Formula; Symmetry; Functional; Result
tetragonal YAuOTe; #129; r2SCAN; "electrons per atom (filled shells, Te 5s) 1.8; band centre from the valence band top (filled shells, Te 5s) -11.51 eV; electrons per atom (filled shells, Te 5p) 4.6; band centre from the valence band top (filled shells, Te 5p) -2.84 eV"
trigonal Mg₄Ga₃; #147; r2SCAN; "electrons per atom (filled shells, Ga 4s) 1.4; band centre from the Fermi level (filled shells, Ga 4s) -6.42 eV; electrons per atom (filled shells, Ga 4p) 3.1; band centre from the Fermi level (filled shells, Ga 4p) -2.88 eV"
La5AuZn4; P4/mmm; r2SCAN; "electrons per atom (filled shells, La 5d) 2.6; band centre from the Fermi level (filled shells, La 5d) -1.68 eV; electrons per atom (filled shells, La 4f) 0.2; band centre from the Fermi level (filled shells, La 4f) -1.15 eV; electrons per atom (filled shells, Au 5d) 9.5; band centre from the Fermi level (filled shells, Au 5d) -4.90 eV"
tetragonal La₂CrPdAs₂O₂; #115; r2SCAN; "electrons per atom (filled shells, O 2p) 4.7; band centre from the Fermi level (filled shells, O 2p) -4.08 eV"
tetragonal La₂Pd₄GeAs₃; #115; r2SCAN; "electrons per atom (filled shells, Ge 4s) 1.5; band centre from the Fermi level (filled shells, Ge 4s) -8.50 eV; electrons per atom (filled shells, Ge 4p) 2.7; band centre from the Fermi level (filled shells, Ge 4p) -3.35 eV; electrons per atom (filled shells, As 4s) 1.6; band centre from the Fermi level (filled shells, As 4s) -11.53 eV"
C8H16Cl6O5Re2; P-1; r²SCAN+rVV10; "electrons per atom (filled shells, O 2p) 4.4; band centre from the valence band top (filled shells, O 2p) -4.98 eV; electrons per atom (filled shells, Cl 3p) 5.4; band centre from the valence band top (filled shells, Cl 3p) -2.63 eV"
orthorhombic Ca₂La₂Mg₃; #65; r2SCAN; "electrons per atom (filled shells, La 5d) 2.9; band centre from the Fermi level (filled shells, La 5d) -1.15 eV; electrons per atom (filled shells, La 4f) 0.1; band centre from the Fermi level (filled shells, La 4f) -0.65 eV"
Rb2TaCl4F2; C2/m; r²SCAN+rVV10; "electrons per atom (filled shells, F 2p) 5.5; band centre from the valence band top (filled shells, F 2p) -6.72 eV"
orthorhombic Cu₄GaGe; #63; r2SCAN; "electrons per atom (filled shells, Ge 4s) 1.6; band centre from the Fermi level (filled shells, Ge 4s) -8.97 eV; electrons per atom (filled shells, Ge 4p) 3.3; band centre from the Fermi level (filled shells, Ge 4p) -4.11 eV"
monoclinic NiCo₃(PO₄)₄; #6; r²SCAN+U; "electrons per atom (filled shells, Ni 3d) 8.0; band centre from the valence band top (filled shells, Ni 3d) -3.13 eV; electrons per atom (filled shells, Co 3d) 6.7; band centre from the valence band top (filled shells, Co 3d) -4.69 eV; electrons per atom (filled shells, P 3p) 1.0; band centre from the valence band top (filled shells, P 3p) -5.14 eV"
C20H18CdN8O10; P-1; r²SCAN+rVV10; "electrons per atom (filled shells, N 2p) 3.6; band centre from the valence band top (filled shells, N 2p) -4.11 eV; electrons per atom (filled shells, H 1s) 0.5; band centre from the valence band top (filled shells, H 1s) -6.27 eV"
orthorhombic Fe₂Pt₅Ga; #55; r2SCAN; "electrons per atom (filled shells, Fe 3d) 6.4; band centre from the Fermi level (filled shells, Fe 3d) -4.15 eV; electrons per atom (filled shells, Pt 5d) 9.0; band centre from the Fermi level (filled shells, Pt 5d) -3.91 eV; electrons per atom (filled shells, Ga 4s) 1.2; band centre from the Fermi level (filled shells, Ga 4s) -8.22 eV"
Y6As3P2S; C2/m; r2SCAN; "electrons per atom (filled shells, Y 4d) 2.0; electrons per atom (filled shells, As 4s) 1.5; band centre from the Fermi level (filled shells, As 4s) -10.97 eV; electrons per atom (filled shells, As 4p) 4.0; band centre from the Fermi level (filled shells, As 4p) -2.83 eV; electrons per atom (filled shells, P 3p) 4.0"
tetragonal Hf₄AgZn; #123; r2SCAN; "electrons per atom (filled shells, Hf 5d) 3.1; band centre from the Fermi level (filled shells, Hf 5d) -1.83 eV; electrons per atom (filled shells, Ag 4d) 9.7; band centre from the Fermi level (filled shells, Ag 4d) -5.53 eV; electrons per atom (filled shells, Zn 3d) 9.9; band centre from the Fermi level (filled shells, Zn 3d) -7.47 eV"
orthorhombic Ca₃Rh₂Ge₂; #57; r2SCAN; "electrons per atom (filled shells, Rh 4d) 8.7; band centre from the Fermi level (filled shells, Rh 4d) -2.20 eV; electrons per atom (filled shells, Ge 4s) 1.6; band centre from the Fermi level (filled shells, Ge 4s) -8.61 eV; electrons per atom (filled shells, Ge 4p) 3.5; band centre from the Fermi level (filled shells, Ge 4p) -2.40 eV"
hexagonal Tb₅Tl₃; #193; r2SCAN; "electrons per atom (filled shells, Tb 5d) 1.9; band centre from the Fermi level (filled shells, Tb 5d) -1.27 eV; electrons per atom (filled shells, Tl 6s) 1.3; band centre from the Fermi level (filled shells, Tl 6s) -6.66 eV; electrons per atom (filled shells, Tl 6p) 2.5; band centre from the Fermi level (filled shells, Tl 6p) -1.29 eV"
triclinic C₁₆H₉CrMnO₇; #2; r²SCAN+rVV10; "electrons per atom (filled shells, Cr 3d) 5.2; band centre from the valence band top (filled shells, Cr 3d) -1.38 eV; electrons per atom (filled shells, Mn 3d) 6.0; band centre from the valence band top (filled shells, Mn 3d) -2.27 eV; electrons per atom (filled shells, H 1s) 0.7; band centre from the valence band top (filled shells, H 1s) -6.65 eV"
orthorhombic SrScBi₃; #57; r²SCAN+rVV10; "electrons per atom (filled shells, Sc 3d) 1.8; band centre from the Fermi level (filled shells, Sc 3d) -1.62 eV; electrons per atom (filled shells, Bi 6s) 1.8; band centre from the Fermi level (filled shells, Bi 6s) -10.65 eV; electrons per atom (filled shells, Bi 6p) 3.8; band centre from the Fermi level (filled shells, Bi 6p) -2.14 eV"
trigonal Cu₂PdTe₆; #162; r²SCAN+rVV10; "electrons per atom (filled shells, Cu 3d) 9.7; band centre from the Fermi level (filled shells, Cu 3d) -3.31 eV; electrons per atom (filled shells, Pd 4d) 9.1; band centre from the Fermi level (filled shells, Pd 4d) -3.85 eV; electrons per atom (filled shells, Te 5s) 1.9; band centre from the Fermi level (filled shells, Te 5s) -11.56 eV"
monoclinic Ba₆AsTe₂I₃; #12; r²SCAN+rVV10; "electrons per atom (filled shells, Te 5s) 1.8; band centre from the Fermi level (filled shells, Te 5s) -11.80 eV; electrons per atom (filled shells, Te 5p) 5.4; band centre from the Fermi level (filled shells, Te 5p) -3.56 eV; electrons per atom (filled shells, I 5p) 5.7; band centre from the Fermi level (filled shells, I 5p) -5.53 eV"
triclinic C₁₂H₁₇N₃O₇; #2; r²SCAN+rVV10; "electrons per atom (filled shells, N 2p) 3.4; band centre from the valence band top (filled shells, N 2p) -5.65 eV"
tetragonal SmPd₂Ge₂; #139; r2SCAN; "electrons per atom (filled shells, Sm 5d) 2.1; band centre from the Fermi level (filled shells, Sm 5d) -2.40 eV; electrons per atom (filled shells, Pd 4d) 9.3; band centre from the Fermi level (filled shells, Pd 4d) -3.50 eV; electrons per atom (filled shells, Ge 4s) 1.3; band centre from the Fermi level (filled shells, Ge 4s) -9.23 eV"
orthorhombic Ba₂LaTi₃O₉; #65; r²SCAN+U; "electrons per atom (filled shells, Ti 3d) 2.0; band centre from the Fermi level (filled shells, Ti 3d) -5.44 eV; electrons per atom (filled shells, O 2p) 5.0; band centre from the Fermi level (filled shells, O 2p) -5.12 eV"
monoclinic (N₂H₆)Br₂·2H₂O; #14; r²SCAN+rVV10; "electrons per atom (filled shells, Br 4p) 5.7; band centre from the valence band top (filled shells, Br 4p) -0.53 eV"
KNaAmF6; P-1; r2SCAN; "electrons per atom (filled shells, F 2p) 5.6; band centre from the valence band top (filled shells, F 2p) -2.66 eV"
orthorhombic K₂NiCrSe₄; #70; r²SCAN+rVV10; "electrons per atom (filled shells, Se 4p) 4.7; band centre from the Fermi level (filled shells, Se 4p) -2.87 eV"
orthorhombic CaTi₄N₆; #63; r2SCAN; "electrons per atom (filled shells, Ti 3d) 2.2; band centre from the valence band top (filled shells, Ti 3d) -3.16 eV; electrons per atom (filled shells, N 2p) 4.2; band centre from the valence band top (filled shells, N 2p) -2.81 eV"
orthorhombic InAl₂N₃; #36; r2SCAN; "electrons per atom (filled shells, N 2p) 4.5; band centre from the valence band top (filled shells, N 2p) -2.12 eV"
trigonal Rb₃Bi₂Cl₆F₃; #164; r²SCAN+rVV10; "electrons per atom (filled shells, Rb 4p) 6.0; band centre from the valence band top (filled shells, Rb 4p) -9.49 eV; electrons per atom (filled shells, Bi 6s) 1.9; band centre from the valence band top (filled shells, Bi 6s) -8.47 eV; electrons per atom (filled shells, Bi 6p) 1.3; band centre from the valence band top (filled shells, Bi 6p) -3.68 eV"
rhombohedral BaSeF₆; #166; r2SCAN; "electrons per atom (filled shells, Ba 5p) 6.0; band centre from the valence band top (filled shells, Ba 5p) -10.41 eV; electrons per atom (filled shells, Se 4p) 1.6; band centre from the valence band top (filled shells, Se 4p) -6.44 eV; electrons per atom (filled shells, F 2p) 5.5; band centre from the valence band top (filled shells, F 2p) -3.46 eV"
orthorhombic Ti₁₂Ga₃Ge; #47; r2SCAN; "electrons per atom (filled shells, Ge 4s) 1.4; band centre from the Fermi level (filled shells, Ge 4s) -9.40 eV; electrons per atom (filled shells, Ge 4p) 3.4; band centre from the Fermi level (filled shells, Ge 4p) -3.33 eV"
tetragonal Zr₂Pd₃; #139; r2SCAN; "electrons per atom (filled shells, Zr 4d) 2.9; band centre from the Fermi level (filled shells, Zr 4d) -2.69 eV; electrons per atom (filled shells, Pd 4d) 9.2; band centre from the Fermi level (filled shells, Pd 4d) -3.66 eV"